Calculated properties

With r2SCAN+rVV10, we obtain for the band of the antisymmetric Si-H stretch of SiH2 bonded to Cl and Si (one mode per cell) at the reacting site after the step SiH2Cl2(g) → SiH2Cl* + Cl* (at the two atoms of one dimer (bare Si and bare Si)) on Si(001)-(2×1) slab with the remaining surface sites passivated by hydrogen (2.4 nm² supercell) (remark: not checked against measurements; this method's intensities are noisy on Si and Ge, and weak ones by twofold or more; the product may have lower forms) an IR band intensity per simulation cell (electric field along the surface normal) of 2.7 km/mol. Calculations on the band of the symmetric N-C stretch of CH3 bonded to N (mixed with the rock of CH3 bonded to N; one mode per cell) at the reacting site after the step O-H* + SiMe3(NMe2) → O-SiMe2(NMe2)* + CH4 on amorphous SiO₂ surface with 4.1 OH groups per nm² (1.5 nm² supercell) with rev-vdW-DF2 (remark: not checked against measurements; one small patch, and a learned potential made the glass; the product may have lower forms) yield an IR band intensity per simulation cell (electric field along the surface normal) of 1.4 km/mol.